DFT results

According to r2SCAN+rVV10, Cd2HgSe3 (space group Cc) has an electron effective mass m_n* (density of states) of 0.051 m_e, an electron effective density of states (Nc) at 300 K of 2.9e+17 per cm³, an energy difference between the first and second conduction bands of 1.67 eV, an effective mass of holes of 0.72 m_e, a hole density-of-states effective mass of 1.8 m_e and an effective density of states for holes at T = 300 K of 6e+19 per cm³. According to r2SCAN, ordered Sr0.5Ca0.5Mg2Pt (space group Amm2) has a theoretical energy band gap of 0.00 eV. At the r2SCAN level, Zn6RuY2 (space group P-3m1) shows a formation energy from the elements of -0.35 eV/atom. At the HSE06 level, C4H6O2N2 (space group Pc) shows a theoretical lowest direct bandgap of 6.76 eV and a theoretical band gap including spin-orbit coupling of 6.48 eV. At the r2SCAN+rVV10 level, C14H16N2O8Zn (space group P-1) shows a shear modulus G of 13.6 GPa, a Young's modulus (Y) of 35.4 GPa, a Poisson's ratio of 0.30, a calculated density of 1.92 g cm⁻³, a bulk modulus of elasticity of 17.8 GPa and an elastic anisotropy (universal index) of 8.1. According to r2SCAN, YNiB4 (space group I4/mmm) has a shear modulus G of 148 GPa, a Young's modulus (Y) of 354 GPa, a Poisson's ratio of 0.20, a calculated density of 5.28 g cm⁻³, a bulk modulus of elasticity of 196 GPa and an elastic anisotropy (universal index) of 0.19. At the r2SCAN+rVV10 level, KAlBr4 (space group Pnna) shows a V_zz at the K nucleus of 0.41 ×10²¹ V/m², an asymmetry parameter of the electric field gradient at K of 0.65, an unsigned quadrupole coupling constant (QCC) of K of 0.599 MHz, a highest ν_NQR(K) of 0.320 MHz, a V_zz at the Al nucleus of -0.40 ×10²¹ V/m² and an asymmetry parameter of the electric field gradient at Al of 0.60. According to r2SCAN, Ta3RhS6 (space group P6_322) (remark: metallic, and in good metals electrons carry most of the heat) has a B/G ratio of 1.45, a speed of sound (longitudinal) of 5.13 km/s, a transverse wave speed c_T of 3.07 km/s, an average sound speed v_avg of 3.40 km/s, a θ_D of 391 K and a κ_min of 0.94 W/m-K. According to r2SCAN, Au2LaSb (space group Pmmn) has an average Bader charge of La of 1.65 e, an average Bader charge of Au of -0.80 e and an average Bader charge of Sb of -0.04 e. According to r2SCAN, Rh5Hf2Sb (space group Pbam) has a V/N of 15.8 Å^3/atom. At the r2SCAN level, Ba3Sb2O8 (space group R-3m) shows a V/N of 17.6 Å^3/atom. At the r2SCAN level, ScTi2B6 (space group P6/mmm) shows a nearest-neighbour B–B distance of 1.73 Å, a Ti–B nearest-neighbor distance of 2.42 Å and a Sc–B nearest-neighbor distance of 2.44 Å. According to r2SCAN, Co3YGe2 (space group P6/mmm) has a V/N of 14.3 Å^3/atom. According to r2SCAN, Ni2AcLaSb2 (space group P-3m1) has a wavelength at the reflectance minimum of 470 nm and a R_min at the reflectivity dip of 32 %. At the r2SCAN level, SrCa2In2Ge (space group Cmcm) shows a shear modulus G of 25.8 GPa, a Young's modulus (Y) of 63.0 GPa, a Poisson's ratio of 0.22, a calculated density of 4.27 g cm⁻³, a bulk modulus of elasticity of 36.9 GPa and an elastic anisotropy (universal index) of 0.31. According to r2SCAN, Ga2Fe5Mn5 (space group C2/m) has a Mn–Ga nearest-neighbor distance of 2.54 Å, a nearest-neighbour Fe–Fe distance of 2.55 Å, a nearest-neighbour Mn–Mn distance of 2.59 Å and a Mn–Fe nearest-neighbor distance of 2.60 Å. According to r2SCAN, Sr3Ag2Sn4 (space group C2/m) has an Im ε_inter at ħω = 0.5 eV of 18, an Im ε_inter at ħω = 0.75 eV of 23, an Im ε_inter at ħω = 1 eV of 14, an Im ε_inter at ħω = 1.25 eV of 12, an Im ε_inter at ħω = 1.5 eV of 15 and an Im ε_inter at ħω = 2 eV of 15. According to r2SCAN, AgPt2Ca5 (space group I4/mcm) has a reflectance at 450 nm of 44 %, a reflectance at 550 nm of 59 %, a reflectance at 633 nm of 64 % and a reflectance at 650 nm of 64 %. At the r2SCAN level, Nb3Sr2FrO10 (space group P4/mmm) shows an energy separation ΔE to the next valence band of 0.00 eV. According to r2SCAN+U, UIn3Br7 (space group P1) has a hole eff. mass (21° from [111]) of 1.4 m_e, a hole eff. mass (8° from [11−1]) of 3.1 m_e and a hole eff. mass (13° from [1−10]) of 6.9 m_e. At the r2SCAN level, Ga2Pt2MgSr (space group P-3m1) shows an average Bader charge of Sr of 1.44 e, an average Bader charge of Mg of 1.62 e, an average Bader charge of Pt of -1.70 e and an average Bader charge of Ga of 0.17 e. At the r2SCAN level, Zr2HfSc2 (space group Cmcm) shows a V/N of 23.6 Å^3/atom. According to r2SCAN, CuRh2Y4 (space group R-3m) has a reflectance at 450 nm of 39 %, a reflectance at 550 nm of 44 %, a reflectance at 633 nm of 55 % and a reflectance at 650 nm of 57 %. According to r2SCAN, Eu2Si5N8 (space group Pmn2_1) has an electron effective mass m_e* along the c direction of 0.62 m_e, an electron effective mass along a of 1.9 m_e and a b-axis electron effective mass of 9.8 m_e.